Simulation summary

According to LAK on r2SCAN geometries, an In atom (bonded to 6 O; to 5 O without the defect; 2.84 Å from the defect) at two interstitial H from a split H2 (charge 0; as one H on metal and a hydroxyl; the metals nearest to either H are In at 1.8 Å, Ga at 2.6 Å, In at 2.7 Å, In at 2.7 Å and In at 2.8 Å) in amorphous In-Ga oxide (In:Ga = 2:1) (remark: such values missed their lab check, which had only other elements; a learned potential made the glass; the sign means little, as η is near 1) has a ¹¹⁵In quadrupolar coupling constant C_Q of 138 MHz.
According to r2SCAN, an In atom (bonded to 4 O; to 5 O without the defect; 2.51 Å from the defect) at an O vacancy holding one H (charge +1; as H on metal; the missing O was bonded to 4 In; nearest metals In at 2.1 Å, In at 2.3 Å, In at 2.5 Å, In at 2.6 Å and Ga at 3.3 Å) in amorphous phase of In-Ga-Zn-O with 4:1:1 cation stoichiometry (remark: such values missed their lab check, which had only other elements; a learned potential made the glass) has a ¹¹⁵In quadrupolar coupling constant C_Q of -261 MHz and an asymmetry parameter η of the electric field gradient tensor of 0.77.
According to r2SCAN with semicore states, an In atom (bonded to 6 O at 2.10 to 2.36 Å) (the 3rd highest in coupling of 3 such) in a-InGaO (In:Ga = 3:1) (no defects, quench #8) (remark: such values missed their lab check, which had only other elements; a learned potential made the glass) has a ¹¹⁵In quadrupolar coupling constant C_Q of -203 MHz.
According to LAK on r2SCAN geometries, an In atom (bonded to 4 O; to 5 O without the defect; 2.94 Å from the defect) at interstitial H (charge -1; as H on metal; nearest metals In at 1.8 Å, In at 2.7 Å, Zn at 2.9 Å, In at 2.9 Å and Zn at 3.5 Å) in a-InZnO (In:Zn = 1:1) (remark: such values missed their lab check, which had only other elements; a learned potential made the glass; the structure isn't a minimum in HSE06; usually not the lowest form at this charge) has a ¹¹⁵In quadrupolar coupling constant C_Q of -191 MHz.
At the HSE06 on r2SCAN geometries level, an In atom (with a share of the trapped electrons; neighbours O at 2.20, 2.24, 2.25 and 2.26 Å; nearest metal In at 2.98 Å; 2.81 Å from the defect) at interstitial H (charge -1; as a hydroxyl; nearest metals Zn at 2.5 Å, Zn at 2.7 Å, In at 2.8 Å, In at 2.8 Å and In at 2.9 Å) in a-InZnO (In:Zn = 5:1) (remark: such values missed their lab check, which had only other elements; a learned potential made the glass; it may ionize in a larger cell; metals trap two of the electrons, and in HSE06 such forms are almost never as stable as charge +1) shows a ¹¹⁵In quadrupolar coupling constant C_Q of 127 MHz and an asymmetry parameter η of the electric field gradient tensor of 0.80.
According to LAK on r2SCAN geometries, an In atom (bonded to 5 O; 2.67 Å from the defect) at interstitial H (charge +1; as a hydroxyl; nearest metals Zn at 2.5 Å, Zn at 2.5 Å, In at 2.6 Å, In at 2.7 Å and In at 2.8 Å) in amorphous phase of In-Ga-Zn-O with 1:3:2 cation stoichiometry (remark: such values missed their lab check, which had only other elements; a learned potential made the glass) has a ¹¹⁵In quadrupolar coupling constant C_Q of -231 MHz.
According to LAK on r2SCAN geometries, an In atom (neighbours O at 2.14, 2.16, 2.19, 2.26, 2.32 and 2.37 Å; nearest metal Zn at 3.03 Å; 2.49 Å from the defect) at interstitial H (charge +1; as a hydroxyl; nearest metals Zn at 2.3 Å, In at 2.5 Å, In at 2.5 Å, In at 2.7 Å and In at 2.8 Å) in a-InZnO (In:Zn = 1:3) (remark: such values missed their lab check, which had only other elements; a learned potential made the glass) has a ¹¹⁵In quadrupolar coupling constant C_Q of 35 MHz and an asymmetry parameter η of the electric field gradient tensor of 0.32.
At the HSE06 on r2SCAN geometries level, an In atom (bonded to 5 O; to 6 O without the defect; 2.17 Å from the defect) at an O vacancy with one H 2.3 Å away (charge -1; as H on metal; the missing O was bonded to 2 In and 1 Ga; the metals nearest to the vacant site are Ga at 1.4 Å, In at 1.8 Å, In at 2.2 Å, Ga at 3.3 Å and Zn at 3.5 Å) in amorphous InGaZnO4 (cooled at 3 K/ps) (remark: such values missed their lab check, which had only other elements; a learned potential made the glass; metals trap two of the electrons, and in HSE06 such forms are almost never as stable as charge +1) shows a ¹¹⁵In quadrupolar coupling constant C_Q of -286 MHz.
At the r2SCAN level, an In atom (bonded to 5 O; 3.93 Å from the defect) at an O vacancy (charge +2; the missing O was bonded to 2 Ga and 1 Zn; nearest metals Ga at 2.3 Å, Zn at 2.4 Å, Ga at 2.6 Å, Ga at 3.5 Å and Ga at 3.6 Å) in amorphous phase of In-Ga-Zn-O with 1:4:1 cation stoichiometry (remark: such values missed their lab check, which had only other elements; a learned potential made the glass) shows a ¹¹⁵In quadrupolar coupling constant C_Q of -218 MHz and an asymmetry parameter η of the electric field gradient tensor of 0.44.
According to HSE06 on r2SCAN geometries, an In atom (bonded to 5 O; 3.38 Å from the defect) at an O vacancy with one H 2.2 Å away (charge -1; as H on metal; the missing O was bonded to 1 In, 1 Ga and 2 Zn; the metals nearest to the vacant site are Zn at 1.4 Å, Ga at 1.5 Å, Zn at 2.0 Å, In at 2.4 Å and Zn at 3.4 Å) in amorphous phase of In-Ga-Zn-O with 4:2:3 cation stoichiometry (remark: such values missed their lab check, which had only other elements; a learned potential made the glass; it may ionize in a larger cell; metals trap two of the electrons, and in HSE06 such forms are almost never as stable as charge +1; the sign means little, as η is near 1) has a ¹¹⁵In quadrupolar coupling constant C_Q of 165 MHz.
At the LAK on r2SCAN geometries level, an In atom (bonded to 5 O; 2.61 Å from the defect) at interstitial H (charge +1; as a hydroxyl; nearest metals In at 2.6 Å, In at 2.7 Å, In at 2.7 Å, Zn at 2.8 Å and In at 2.9 Å) in a-InZnO (In:Zn = 2:1) (remark: such values missed their lab check, which had only other elements; a learned potential made the glass; includes a lasting rearrangement of the glass) shows a ¹¹⁵In quadrupolar coupling constant C_Q of 147 MHz.
At the HSE06 on r2SCAN geometries level, an In atom (bonded to 6 O; 3.81 Å from the defect) at an O vacancy holding one H (charge -1; as H on metal; the missing O was bonded to 1 In and 2 Zn; nearest metals Zn at 1.8 Å, Zn at 2.0 Å, In at 2.1 Å, In at 3.3 Å and Ga at 3.4 Å) in amorphous In-Ga-Zn oxide (In:Ga:Zn = 3:1:2) (remark: such values missed their lab check, which had only other elements; a learned potential made the glass; it may ionize in a larger cell; metals trap two of the electrons, and in HSE06 such forms are almost never as stable as charge +1) shows a ¹¹⁵In quadrupolar coupling constant C_Q of 335 MHz.